DFT results

An ordered monolayer of the sulfonic acid C18H38O3S (R-SO3H → RSO3* + H*, R = octadecyl, H* on a surface anion) on bare tetragonal SrTiO3(001), TiO2-ended was studied in optB88-vdW on rev-vdW-DF2 geometries (remark: not checked against measurements; a small difference, which magnifies errors), where its differential reaction energy per molecule from 2.20 to 3.30 molecules/nm² (negative = favorable) equals -5.5 eV and its differential reaction energy per molecule from 3.30 to 4.95 molecules/nm² (negative = favorable) equals -3.0 eV.
An ordered monolayer of the thiol C6H5F9S (R-SH → RS* + H*, R = 1H,1H,2H,2H-perfluorohexyl, H* on a surface anion) on bare (-111)-oriented monoclinic ZrO2 surface was studied in rev-vdW-DF2 (remark: not checked against measurements; a small difference, which magnifies errors; at one density or more, protons moved, so the layer isn't quite the equation's product), where its differential reaction energy per molecule from 2.25 to 3.38 molecules/nm² (negative = favorable) equals -1.1 eV.
Within BEEF-vdW on rev-vdW-DF2 geometries, an ordered monolayer of the thiol C11H25NS (R-SH → RS* + ½ H2, R = 11-aminoundecyl) on clean Rh(111) (remark: not checked against measurements; a small difference, which magnifies errors) is found to have a differential reaction energy per molecule from 4.02 to 4.60 molecules/nm² (negative = favorable) of -1.1 eV and a differential reaction energy per molecule from 4.60 to 5.36 molecules/nm² (negative = favorable) of -3.3 eV.
An ordered monolayer of the phosphonic acid C4H11O3P (R-PO(OH)2 → RPO3* + H2, R = butyl) on bare NiAl(110) was studied in optB88-vdW on rev-vdW-DF2 geometries (remark: not checked against measurements; a small difference, which magnifies errors; at one density or more, the molecules pull a cation off the surface, and may etch it), where its differential reaction energy per molecule from 3.46 to 4.33 molecules/nm² (negative = favorable) equals 0.3 eV.
An ordered monolayer of the phosphonic acid C2H7O3P (R-PO(OH)2 → RPO3H* + H*, R = ethyl, H* on a surface anion) on bare rutile TiO2(110) was studied in optB88-vdW on rev-vdW-DF2 geometries (remark: not checked against measurements; sensitive to the slab's thickness; a small difference, which magnifies errors; at one density or more, protons moved, so the layer isn't quite the equation's product), where its differential reaction energy per molecule from 2.61 to 3.49 molecules/nm² (negative = favorable) equals -2.1 eV.
An ordered monolayer of the amine C10H6F17N (R-NH2 → RNH2*, R = 1H,1H,2H,2H-perfluorodecyl) on clean alpha-Al2O3 (1-102) was studied in r²SCAN+rVV10 on rev-vdW-DF2 geometries (remark: not checked against measurements; a small difference, which magnifies errors), where its differential reaction energy per molecule from 2.05 to 2.74 molecules/nm² (negative = favorable) equals -2.3 eV and its differential reaction energy per molecule from 2.74 to 3.08 molecules/nm² (negative = favorable) equals -2.8 eV.
An ordered monolayer of the carboxylic acid C12H25NO2 (R-COOH → RCOO* + ½ H2, R = 11-aminoundecyl) on clean Au(111) was studied in rev-vdW-DF2 (remark: not checked against measurements; without the herringbone reconstruction; a small difference, which magnifies errors), where its differential reaction energy per molecule from 3.92 to 4.58 molecules/nm² (negative = favorable) equals -0.6 eV and its differential reaction energy per molecule from 4.58 to 5.49 molecules/nm² (negative = favorable) equals -1.3 eV.
An ordered monolayer of the carboxylic acid C13H26O2 (R-COOH → RCOO* + ½ H2, R = dodecyl) on bare CoSi2(111), ending in a Si-Co-Si trilayer was studied in rev-vdW-DF2 (remark: not checked against measurements; a small difference, which magnifies errors), where its differential reaction energy per molecule from 3.28 to 4.10 molecules/nm² (negative = favorable) equals -3.4 eV.
Within r²SCAN+rVV10 on rev-vdW-DF2 geometries, an ordered monolayer of the phosphonic acid C2H7O3P (R-PO(OH)2 → RPO3H* + H*, R = ethyl, H* on a surface anion) on bare AlN(10-10) surface (remark: not checked against measurements; a small difference, which magnifies errors; at one density or more, protons moved, so the layer isn't quite the equation's product; at one density or more, the molecules pull a cation off the surface, and may etch it) is found to have a differential reaction energy per molecule from 3.24 to 4.32 molecules/nm² (negative = favorable) of -3.3 eV.
An ordered monolayer of the phosphonic acid C11H26NO3P (R-PO(OH)2 → RPO3H* + ½ H2, R = 11-aminoundecyl) on clean Pt(111) was studied in rev-vdW-DF2 (remark: not checked against measurements; a small difference, which magnifies errors; at one density or more, includes a rearrangement of the surface), where its differential reaction energy per molecule from 4.28 to 5.00 molecules/nm² (negative = favorable) equals -1.7 eV.
Within optB88-vdW on rev-vdW-DF2 geometries, an ordered monolayer of the alcohol C8H18O (R-OH → RO* + ½ H2, R = octyl) on clean Ag(111) (remark: not checked against measurements; a small difference, which magnifies errors) is found to have a differential reaction energy per molecule from 3.97 to 4.63 molecules/nm² (negative = favorable) of -1.0 eV and a differential reaction energy per molecule from 4.63 to 5.56 molecules/nm² (negative = favorable) of -0.5 eV.
An ordered monolayer of the carboxylic acid C19H38O2 (R-COOH → RCOO* + ½ H2, R = octadecyl) on bare RuAl(110) was studied in BEEF-vdW on rev-vdW-DF2 geometries (remark: not checked against measurements; r2SCAN+rVV10's magnetism here may be an artefact; a small difference, which magnifies errors), where its differential reaction energy per molecule from 3.19 to 3.99 molecules/nm² (negative = favorable) equals -3.1 eV and its differential reaction energy per molecule from 3.99 to 5.32 molecules/nm² (negative = favorable) equals -1.4 eV.
An ordered monolayer of the phosphonic acid C12H27O3P (R-PO(OH)2 → RPO3* + H2, R = dodecyl) on bare Ni(111) was studied in rev-vdW-DF2 (remark: not checked against measurements; a small difference, which magnifies errors), where its differential reaction energy per molecule from 3.21 to 3.85 molecules/nm² (negative = favorable) equals 0.5 eV and its differential reaction energy per molecule from 3.85 to 4.81 molecules/nm² (negative = favorable) equals -3.0 eV.
Within optB88-vdW on rev-vdW-DF2 geometries, an ordered monolayer of the phosphonic acid C11H26NO3P (R-PO(OH)2 → RPO3H* + ½ H2, R = 11-aminoundecyl) on bare TiN(100) surface (remark: not checked against measurements; a small difference, which magnifies errors) is found to have a differential reaction energy per molecule from 3.20 to 3.74 molecules/nm² (negative = favorable) of -5.2 eV and a differential reaction energy per molecule from 3.74 to 4.48 molecules/nm² (negative = favorable) of -5.0 eV.
An ordered monolayer of the amine C8H19N (R-NH2 → RNH2*, R = octyl) on clean Al(111) was studied in BEEF-vdW on rev-vdW-DF2 geometries (remark: not checked against measurements; a thicker slab binds a little more weakly; a small difference, which magnifies errors), where its differential reaction energy per molecule from 3.63 to 4.15 molecules/nm² (negative = favorable) equals -0.5 eV and its differential reaction energy per molecule from 4.15 to 4.84 molecules/nm² (negative = favorable) equals -0.3 eV.
An ordered monolayer of the carboxylic acid C12H25NO2 (R-COOH → RCOO* + ½ H2, R = 11-aminoundecyl) on clean Ta(110) was studied in r²SCAN+rVV10 on rev-vdW-DF2 geometries (remark: not checked against measurements; a small difference, which magnifies errors; at one density or more, a carboxylate has bent over, and binds through its carbon too), where its differential reaction energy per molecule from 3.72 to 4.35 molecules/nm² (negative = favorable) equals -3.5 eV and its differential reaction energy per molecule from 4.35 to 5.21 molecules/nm² (negative = favorable) equals -3.4 eV.